When CrSiS3 in C2/m, No. 12 (temperature: 300) is calculated with Boltzmann equation in r²SCAN+rVV10 (remark: without scattering by spins), the mean lattice thermal conductivity in r2SCAN with dispersion forces at 300 K is 32.9 W/(m K), the lattice thermal conductivity in its worst direction at 300 K by the Boltzmann equation in r2SCAN is 2.84 W/(m K) and the ratio of the best direction's lattice thermal conductivity to the worst's at 300 K by the Boltzmann equation in r2SCAN is 17.37.

When RbSbTe4 in P-1, No. 2 (temperature: 300) is calculated with Boltzmann equation in r²SCAN+rVV10, the mean lattice thermal conductivity in r2SCAN with dispersion forces at 300 K is 0.47 W/(m K), the lattice thermal conductivity in its worst direction at 300 K by the Boltzmann equation in r2SCAN is 0.29 W/(m K), the ratio of the best direction's lattice thermal conductivity to the worst's at 300 K by the Boltzmann equation in r2SCAN is 2.13, the mean width of the phonons, as a share of their frequency, at 300 K by the Boltzmann equation in r2SCAN is 4.46 % and the share of the lattice thermal conductivity that is tunnelling between modes at 300 K by the Boltzmann equation in r2SCAN is 23.87 %.

We ran Boltzmann equation in r²SCAN+rVV10 on Be2PN3 in Cmc21, No. 36 (temperature: 300) and found that its mean lattice thermal conductivity in r2SCAN with dispersion forces at 300 K is 122.3 W/(m K), its lattice thermal conductivity in its worst direction at 300 K by the Boltzmann equation in r2SCAN is 102.29 W/(m K), its ratio of the best direction's lattice thermal conductivity to the worst's at 300 K by the Boltzmann equation in r2SCAN is 1.42, its mean width of the phonons, as a share of their frequency, at 300 K by the Boltzmann equation in r2SCAN is 0.19 % and its share of the lattice thermal conductivity that is tunnelling between modes at 300 K by the Boltzmann equation in r2SCAN is 0.16 %.

We ran Boltzmann equation in r²SCAN+rVV10 on AgHg2GaTe4 in I-42m (temperature: 300) and found that its mean lattice thermal conductivity in r2SCAN with dispersion forces at 300 K is 0.52 W/(m K), its lattice thermal conductivity in its worst direction at 300 K by the Boltzmann equation in r2SCAN is 0.41 W/(m K), its ratio of the best direction's lattice thermal conductivity to the worst's at 300 K by the Boltzmann equation in r2SCAN is 1.41, its mean width of the phonons, as a share of their frequency, at 300 K by the Boltzmann equation in r2SCAN is 7.00 % and its share of the lattice thermal conductivity that is tunnelling between modes at 300 K by the Boltzmann equation in r2SCAN is 17.79 %.

When BaGe2 in Pnma (temperature: 300) is calculated with Boltzmann equation in r²SCAN+rVV10, the mean lattice thermal conductivity in r2SCAN with dispersion forces at 300 K is 1.16 W/(m K), the lattice thermal conductivity in its worst direction at 300 K by the Boltzmann equation in r2SCAN is 1.02 W/(m K), the ratio of the best direction's lattice thermal conductivity to the worst's at 300 K by the Boltzmann equation in r2SCAN is 1.27, the mean width of the phonons, as a share of their frequency, at 300 K by the Boltzmann equation in r2SCAN is 1.88 % and the share of the lattice thermal conductivity that is tunnelling between modes at 300 K by the Boltzmann equation in r2SCAN is 9.39 %.

When PtGeS in Pca21, No. 29 (temperature: 300) is calculated with Boltzmann equation in r²SCAN+rVV10, the mean lattice thermal conductivity in r2SCAN with dispersion forces at 300 K is 25.7 W/(m K), the lattice thermal conductivity in its worst direction at 300 K by the Boltzmann equation in r2SCAN is 21.93 W/(m K), the ratio of the best direction's lattice thermal conductivity to the worst's at 300 K by the Boltzmann equation in r2SCAN is 1.32, the mean width of the phonons, as a share of their frequency, at 300 K by the Boltzmann equation in r2SCAN is 0.30 % and the share of the lattice thermal conductivity that is tunnelling between modes at 300 K by the Boltzmann equation in r2SCAN is 0.00 %.

When CdCuSi3Sb5 in P1, No. 1 (temperature: 300) is calculated with Boltzmann equation in r²SCAN+rVV10, the mean lattice thermal conductivity in r2SCAN with dispersion forces at 300 K is 8.2 W/(m K), the lattice thermal conductivity in its worst direction at 300 K by the Boltzmann equation in r2SCAN is 7.89 W/(m K), the ratio of the best direction's lattice thermal conductivity to the worst's at 300 K by the Boltzmann equation in r2SCAN is 1.09, the mean width of the phonons, as a share of their frequency, at 300 K by the Boltzmann equation in r2SCAN is 0.86 % and the share of the lattice thermal conductivity that is tunnelling between modes at 300 K by the Boltzmann equation in r2SCAN is 0.71 %.

When SnCo2Ti2Te in I-42d, No. 122 (temperature: 300) is calculated with Boltzmann equation in r²SCAN+rVV10, the mean lattice thermal conductivity in r2SCAN with dispersion forces at 300 K is 20.0 W/(m K), the lattice thermal conductivity in its worst direction at 300 K by the Boltzmann equation in r2SCAN is 18.62 W/(m K), the ratio of the best direction's lattice thermal conductivity to the worst's at 300 K by the Boltzmann equation in r2SCAN is 1.11, the mean width of the phonons, as a share of their frequency, at 300 K by the Boltzmann equation in r2SCAN is 0.42 % and the share of the lattice thermal conductivity that is tunnelling between modes at 300 K by the Boltzmann equation in r2SCAN is 2.24 %.

We ran Boltzmann equation in r²SCAN+rVV10 on ZnIn2SnP4 in Pmn21 (temperature: 300) and found that its mean lattice thermal conductivity in r2SCAN with dispersion forces at 300 K is 37.1 W/(m K), its lattice thermal conductivity in its worst direction at 300 K by the Boltzmann equation in r2SCAN is 34.64 W/(m K), its ratio of the best direction's lattice thermal conductivity to the worst's at 300 K by the Boltzmann equation in r2SCAN is 1.12, its mean width of the phonons, as a share of their frequency, at 300 K by the Boltzmann equation in r2SCAN is 0.34 % and its share of the lattice thermal conductivity that is tunnelling between modes at 300 K by the Boltzmann equation in r2SCAN is 0.26 %.

We ran Boltzmann equation in r²SCAN+rVV10 on Tb2MnVO8 in I-4m2 (temperature: 300) (remark: without scattering by spins) and found that its mean lattice thermal conductivity in r2SCAN with dispersion forces at 300 K is 8.6 W/(m K), its lattice thermal conductivity in its worst direction at 300 K by the Boltzmann equation in r2SCAN is 8.03 W/(m K) and its ratio of the best direction's lattice thermal conductivity to the worst's at 300 K by the Boltzmann equation in r2SCAN is 1.22.

When SnZn2SiP4 in I-4, No. 82 (temperature: 300) is calculated with Boltzmann equation in r²SCAN+rVV10, the mean lattice thermal conductivity in r2SCAN with dispersion forces at 300 K is 29.4 W/(m K), the lattice thermal conductivity in its worst direction at 300 K by the Boltzmann equation in r2SCAN is 27.30 W/(m K), the ratio of the best direction's lattice thermal conductivity to the worst's at 300 K by the Boltzmann equation in r2SCAN is 1.11, the mean width of the phonons, as a share of their frequency, at 300 K by the Boltzmann equation in r2SCAN is 0.80 % and the share of the lattice thermal conductivity that is tunnelling between modes at 300 K by the Boltzmann equation in r2SCAN is 0.26 %.

We ran Boltzmann equation in r²SCAN+rVV10 on BeSiS3 in I-42d, No. 122 (temperature: 300) and found that its mean lattice thermal conductivity in r2SCAN with dispersion forces at 300 K is 19.3 W/(m K), its lattice thermal conductivity in its worst direction at 300 K by the Boltzmann equation in r2SCAN is 19.25 W/(m K), its ratio of the best direction's lattice thermal conductivity to the worst's at 300 K by the Boltzmann equation in r2SCAN is 1.00, its mean width of the phonons, as a share of their frequency, at 300 K by the Boltzmann equation in r2SCAN is 0.48 % and its share of the lattice thermal conductivity that is tunnelling between modes at 300 K by the Boltzmann equation in r2SCAN is 1.68 %.

When GaLiGe2N4 in I-42m, No. 121 (temperature: 300) is calculated with Boltzmann equation in r²SCAN+rVV10, the mean lattice thermal conductivity in r2SCAN with dispersion forces at 300 K is 80.4 W/(m K), the lattice thermal conductivity in its worst direction at 300 K by the Boltzmann equation in r2SCAN is 78.70 W/(m K), the ratio of the best direction's lattice thermal conductivity to the worst's at 300 K by the Boltzmann equation in r2SCAN is 1.03, the mean width of the phonons, as a share of their frequency, at 300 K by the Boltzmann equation in r2SCAN is 0.29 % and the share of the lattice thermal conductivity that is tunnelling between modes at 300 K by the Boltzmann equation in r2SCAN is 0.18 %.

When BaGeAs2 in I-42d, No. 122 (temperature: 300) is calculated with Boltzmann equation in r²SCAN+rVV10, the mean lattice thermal conductivity in r2SCAN with dispersion forces at 300 K is 0.81 W/(m K), the lattice thermal conductivity in its worst direction at 300 K by the Boltzmann equation in r2SCAN is 0.56 W/(m K), the ratio of the best direction's lattice thermal conductivity to the worst's at 300 K by the Boltzmann equation in r2SCAN is 1.66, the mean width of the phonons, as a share of their frequency, at 300 K by the Boltzmann equation in r2SCAN is 3.88 % and the share of the lattice thermal conductivity that is tunnelling between modes at 300 K by the Boltzmann equation in r2SCAN is 16.30 %.

When Bi2BeCs4 in R-3m, No. 166 (temperature: 300) is calculated with Boltzmann equation in r²SCAN+rVV10, the mean lattice thermal conductivity in r2SCAN with dispersion forces at 300 K is 0.48 W/(m K), the lattice thermal conductivity in its worst direction at 300 K by the Boltzmann equation in r2SCAN is 0.48 W/(m K), the ratio of the best direction's lattice thermal conductivity to the worst's at 300 K by the Boltzmann equation in r2SCAN is 1.00, the mean width of the phonons, as a share of their frequency, at 300 K by the Boltzmann equation in r2SCAN is 4.00 % and the share of the lattice thermal conductivity that is tunnelling between modes at 300 K by the Boltzmann equation in r2SCAN is 13.03 %.

We ran Boltzmann equation in r²SCAN+rVV10 on Pr2O2Se in P-3m1 (temperature: 300) and found that its mean lattice thermal conductivity in r2SCAN with dispersion forces at 300 K is 14.9 W/(m K), its lattice thermal conductivity in its worst direction at 300 K by the Boltzmann equation in r2SCAN is 11.63 W/(m K), its ratio of the best direction's lattice thermal conductivity to the worst's at 300 K by the Boltzmann equation in r2SCAN is 1.42, its mean width of the phonons, as a share of their frequency, at 300 K by the Boltzmann equation in r2SCAN is 1.10 % and its share of the lattice thermal conductivity that is tunnelling between modes at 300 K by the Boltzmann equation in r2SCAN is 1.00 %.